Calculated properties

Formula, Space group, Theory, Remark, Alloy formation enthalpy from the Cmcm parent compounds BaSn₂O₃ and SrSn₂O₃ [meV per atom]
orthorhombic BaSrSn₄O₆, Amm2, HSEsol, doubtful: it includes the strain energy of another functional's geometry, -2.830